DFT results

Within RPBE//rev-vdW-DF2, the reaction Ir(EtCp)(cod)* + O* → Ir(cod)* + cyclo[C(CH2CH3)(O)CHCHCHCH]* on Ir(211) (cod: 1,5-cyclooctadiene) (remark: an adsorbate's ring lies on the surface, and has nearly left its metal; the saddle is only one stage's, and another may be higher; the barrier may be far too high, as the path may not begin at the reactant's lowest pose; DFT didn't follow the whole path) is found to have a reaction barrier referenced to the separately adsorbed reactants of 1.93 eV.

the reaction CH3C(O)O* + O* → CH2C(O)O* + OH* on Rh(100) was studied in RPBE//rev-vdW-DF2, where its reaction barrier referenced to the separately adsorbed reactants equals 1.38 eV.

the reaction AlH(CH3)2Cl* + Cu* → AlH(CH3)Cl* + Cu(CH3)* on Al/Cu-terminated θ-CuAl2(101) was studied in RPBE//rev-vdW-DF2 (remark: a bond is so stretched that an adsorbate may be little more than its pieces; the saddle is only one stage's, and another may be higher; the barrier may be far too high, as the path may not begin at the reactant's lowest pose; DFT didn't follow the whole path), where its reaction barrier referenced to the separately adsorbed reactants equals 0.90 eV.

Within rev-vdW-DF2, the reaction MoCp(CO)2(NO)* + O* → Mo(CO)2(NO)* + cyclo[CH(O)CHCHCHCH]* on Mo(110) precovered with 4.6 O per nm² (lateral cell area: 1.75 nm²) (remark: this method missed its lab check on clean surfaces' barriers; only an estimate, as no saddle converged; further bonds break past the saddle) is found to have a reaction barrier referenced to the separately adsorbed reactants of 4.58 eV.